First-principles data

r2SCAN+rVV10 predicts that the reaction Si2H6(g) → Si2H5* + H* (dissociative adsorption) at the two atoms of one dimer (bare Si and bare Si) on clean strained-Si (001) surface (2×1, −3.0% in-plane strain) (surface supercell of 2.22 nm²) has a TS distance between the two Si atoms that become bonded of 2.87 Å, a TS distance between the H and Si atoms that become bonded of 1.61 Å, a transition-state interatomic distance of the Si–H bond broken in the reaction of 1.71 Å and a minimum possible magnitude of the imaginary frequency at the saddle point of 142 cm^-1.
scalar-relativistic r2SCAN predicts that a pair of neutral Ne and Rb atoms in vacuum (lowest state found, referenced to the free atoms) (remark: not checked against measurements) has an interatomic potential at 0.2 Å of 7139.8 eV, an interatomic potential at 0.25 Å of 4509.3 eV, an interatomic potential at 0.3 Å of 2962.0 eV, an interatomic potential at 0.35 Å of 2018.2 eV, an interatomic potential at 0.4 Å of 1425.0 eV and an interatomic potential at 0.45 Å of 1040.8 eV.
DD-r2SCAN + one-dimensional multiphonon theory with HSE06 coupling gives the (V_Ga + B_Ga) complex in GaN (gallium nitride) (net spin moment: 2 μB for charge -1, 1 μB for charge -2) (remark: from an extrapolated curve; such values missed their lab check badly, and real capture can be far faster) a direct non-radiative multiphonon capture cross-section for electrons at room temperature, defect initially in charge state -1 of 9.7e-22 cm².
DFT-HSE06 gives a vacancy of O next to a vacancy of Si in alpha-quartz SiO2 [P3221] (net spin 0 μB at charge +2 and 1 μB at charge +1, in a metastable form at charge +1) (remark: one charge is never the lowest (negative U); an unsure charge correction; such values missed their lab check) a FWHM at 0 K of the luminescence from hole capture by a centre of charge +1 of 0.70 eV.
DFT-r2SCAN gives the S_As defect in AlAs (aluminum arsenide) (q = +1) an onsite force constant Φii of the sulfur atom along any direction of 7.0 eV/Å².
harmonic transition-state theory on optB88-vdW//rev-vdW-DF2 predicts that the reaction Ru(C2H5)Cp(CO)2* → Ru(C2H5)Cp(CO)* + CO* on Ru(0001) precovered with 3.8 NH per nm² (A = 1.59 nm²) (remark: the same calculation in rev-vdW-DF2 missed its lab check on clean surfaces' barriers; may be too fast, as any rise to the separated fragments isn't counted) has a log₁₀ of the forward rate constant kf (s⁻¹) at 200 °C of 9.4, a log₁₀ of the forward rate constant kf (s⁻¹) at 300 °C of 10.0, a log₁₀ of the forward rate constant kf (s⁻¹) at 400 °C of 10.5 and a log10 of the reactive uptake coefficient at 300 °C, excluding site blocking by the layer of 0.0.
binary-encounter-Bethe (BEB) theory on Hartree-Fock orbitals with an ωB97M-V threshold predicts that gaseous AlF(NH2) (name: amidofluoroaluminium) (remark: not checked against measurements) has a Maxwellian electron-impact ionization rate coefficient at Te = 2 eV of 3e-16 m³/s, a Maxwellian electron-impact ionization rate coefficient at Te = 3 eV of 1.8e-15 m³/s, a Maxwellian electron-impact ionization rate coefficient at Te = 5 eV of 9.7e-15 m³/s and a Maxwellian electron-impact ionization rate coefficient at Te = 10 eV of 4.5e-14 m³/s.
DFT-r2SCAN gives Si3Ge:Te (P-4m2, 4.17% of Si sites, [Te] = 1.5×10²¹ cm⁻³) (ordered alloy, periodic array of neutral dopants, site beside 2 Si and 2 Ge, at the undoped r2SCAN lattice, site symmetry mm2, no spin-orbit coupling) (remark: not checked against measurements; another form is close in energy, and other methods may prefer it) a shift of the lowest split CBM level upon doping of -0.752 eV, a spectral weight (split conduction band edge, lowest level) of 9 %, a shift with doping of the next-to-lowest level of the split conduction band minimum (CBM) of -0.121 eV and a spectral weight of the second-lowest sublevel of the split CBM of 89 %.